First-principles data

crystal	method	remark	result
SrIn2O4(101) (Pnma) on RbLuO2(10-14) (R-3m), fit 2	r²SCAN+rVV10 with HSE06 band edges	-	valence band offset (SrIn2O4 relative to RbLuO2) -0.272 eV; conduction band offset (SrIn2O4 relative to RbLuO2) -1.95 eV
monolayer GeS stacked on monolayer HfNBr	r²SCAN+rVV10	-	interfacial binding energy (E_b) 15.1 meV Å⁻²; vdW gap width 3.38 Å; interface dipole energy 0.132 eV
film of WP2(111) (Cmc21) on BaMg2P2(0001) (P-3m1)	r²SCAN+rVV10 with HSE06 band edges	this method failed a lab check: a barrier's change between two metals on one substrate	Schottky barrier to the conduction band 0.581 eV; Schottky barrier to the valence band 1.18 eV
film of MnGa(101) (P4/mmm) on CaAl4O7(100) (C2/c)	r²SCAN+rVV10 with HSE06 band edges	this method failed a lab check: a barrier's change between two metals on one substrate	Schottky barrier to the conduction band 1.87 eV; Schottky barrier to the valence band 4.01 eV